Calculated properties

monoclinic H₄MgO₂BrCl (Cm) by HSE06 -> calculated smallest direct gap 5.736 eV
trigonal YOF, (0001)-plane biaxial strain: +2.4% by PBE -> direction-averaged hole mass m_h (harmonic mean) 2.463 m₀
orthorhombic AlB₃N₄ (Imm2), external pressure of 0.5 GPa by PBE+D3 -> calculated energy gap 3.06 eV
spinel ZnIn2O4 (Fd-3m), +2% uniaxial strain along [110] by LDA -> calculated smallest direct gap 1.132 eV
La2TiGaO6 (P4/mmm), at 5 GPa by r2SCAN+rVV10 -> N(E_F) 0.251 states/eV per atom, largest on-site spin moment 0.401 μB
monoclinic MgMnSeTe (Pm) by PBEsol -> shortest Te–neighbor distance in the first coordination shell 2.810 Å, d_max from Te to its first coordination shell 2.940 Å
monoclinic WMoGeSi₃ (Cm), (001)-plane biaxial strain: +1% by revPBE -> D(E) averaged from about 0.2 eV below to about 0.2 eV above E_F 0.112 states/eV per atom
trigonal Cd₃HgSTe₃ (P3m1) by PET-OMat-S (machine-learned potential) -> mean atomic volume 33.8 Å3/atom
monoclinic Mo₄S₅Te₃ (Pm), +3% [010] uniaxial strain, lateral dimensions fixed by HSE06@PBE -> calculated energy gap 0.66 eV
chalcopyrite AgGaSe₂, uniaxial strain ε = +0.8% along [100] by PET-OMat-S (machine-learned potential) -> elastic strain energy 0.187 meV/atom, uniaxial stress (tension positive) 0.281 GPa
monoclinic Hf₂VN₃ (hafnium vanadium nitride) (P2/m), (001)-plane biaxial strain: -1.2% by PBEsol -> unit-cell edge length a 5.337 Å, cell length b 3.071 Å, unit-cell parameter c 7.652 Å, density ρ 11.92 g/cc, average nearest-neighbor distance 2.136 Å, shortest Hf–neighbor distance in the first coordination shell 2.110 Å
Cs3Bi (Fm-3m) by HSE06+D3(BJ) -> calculated energy gap 0.79 eV [lab value: band gap = 0.55 eV (β)]
monoclinic Ge₄C (C2/m) by PBEsol -> mean atomic volume 18.0 Å3/atom
monoclinic intermetallic Ni₂Cu₃Al₃ (C2/m) by r2SCAN -> D(E) averaged from about 0.2 eV below to about 0.2 eV above E_F 0.313 states/eV per atom
orthorhombic Mg₃HgO₄ (magnesium mercury oxide) (Cmmm), (100)-plane biaxial strain: -0.75% by PBE (remark: doubtful) -> average ε_∞ 4.720
orthorhombic HfTiZr₂O₈ (hafnium titanium zirconium oxide) (C222) by r2SCAN -> calculated energy gap 3.49 eV